- cubic pyrochlore Sc<sub>2</sub>Ge<sub>2</sub>O<sub>7</sub>: r²SCAN + SOC spin-splitting energy ΔE (VB) 0.00 meV, spin-splitting parameter α of the valence band 0.00 eV Å, spin-orbit-induced spin splitting in the conduction band 0.00 meV, coefficient α of the linear-in-k spin splitting in the conduction band 0.00 eV Å
- Br1 Ca1 Cl2 Rb1 [No. 99]: r²SCAN + SOC spin-splitting energy ΔE (VB) 0.00 meV, spin-orbit-induced spin splitting in the conduction band 0.00 meV
- Cs2KReO4 [I-4]: r²SCAN + SOC spin-splitting energy ΔE (VB) 9 meV, spin-orbit-induced spin splitting in the conduction band 12 meV, coefficient α of the linear-in-k spin splitting in the conduction band 0.21 eV Å
- C<sub>13</sub>H<sub>12</sub>O<sub>5</sub> [No. 4]: r²SCAN + SOC spin-splitting energy ΔE (VB) 0.00 meV, spin-orbit-induced spin splitting in the conduction band 0.00 meV
- TlBi2NpO8 [C2/m]: r²SCAN + SOC spin-splitting energy ΔE (VB) 0.00 meV, spin-splitting parameter α of the valence band 0.00 eV Å, spin-orbit-induced spin splitting in the conduction band 0.00 meV, coefficient α of the linear-in-k spin splitting in the conduction band 0.00 eV Å
- TlAgTeBr6 [P312]: r²SCAN + SOC spin-splitting energy ΔE (VB) 55 meV, spin-orbit-induced spin splitting in the conduction band 61 meV, coefficient α of the linear-in-k spin splitting in the conduction band 0.41 eV Å
- CuInBr4 [P-42c]: r²SCAN + SOC spin-splitting energy ΔE (VB) 0.00 meV, spin-splitting parameter α of the valence band 0.07 eV Å, spin-orbit-induced spin splitting in the conduction band 0.00 meV
- KSrVO4 [P212121]: r²SCAN + SOC spin-splitting energy ΔE (VB) 0.00 meV, spin-orbit-induced spin splitting in the conduction band 0.00 meV
- Al4 O15 Sr6 Y2 [No. 5]: r²SCAN + SOC spin-splitting energy ΔE (VB) 0.00 meV, spin-orbit-induced spin splitting in the conduction band 0.00 meV
- SrHgCl6 [P-1]: r²SCAN + SOC spin-splitting energy ΔE (VB) 0.00 meV, spin-splitting parameter α of the valence band 0.00 eV Å, spin-orbit-induced spin splitting in the conduction band 0.00 meV, coefficient α of the linear-in-k spin splitting in the conduction band 0.00 eV Å
- Ag2 Ba1 Br8 Ce1 [No. 2]: r²SCAN + SOC spin-splitting energy ΔE (VB) 0.00 meV, spin-splitting parameter α of the valence band 0.00 eV Å, spin-orbit-induced spin splitting in the conduction band 0.00 meV, coefficient α of the linear-in-k spin splitting in the conduction band 0.00 eV Å
- C<sub>36</sub>H<sub>22</sub>F<sub>10</sub> [No. 2]: r²SCAN + SOC spin-splitting energy ΔE (VB) 0.00 meV, spin-splitting parameter α of the valence band 0.00 eV Å, spin-orbit-induced spin splitting in the conduction band 0.00 meV, coefficient α of the linear-in-k spin splitting in the conduction band 0.00 eV Å